First-principles data

Within TASK, V_O near the SiO2/Si3N4 interface (5.1 Å from interface 1 in a-SiO2, coordinated by 2 Si) (remark: one site in one model; a metastable level in HSE06; includes a wider rearrangement of the stack; not converged with the cell's size; the same calculation in HSE06 missed its lab check) is found to have a (+2/+1) charge transition level above the a-Si3N4 VBM of 0.62 eV.